Q: What does PBE0@PBE give for BiBr3 [P21/c] (+1% uniaxial strain along [010])?
A: The calculated band gap is 4.11 eV.

Q: What does DD-r²SCANH give for C3I3N3 [R-3c] (at 4.5 GPa)?
A: The calculated band gap is 3.69 eV.